Computed values

1. cubic Nb4P3(310) slab in I-43d: r²SCAN surface energy 1.6 J/m2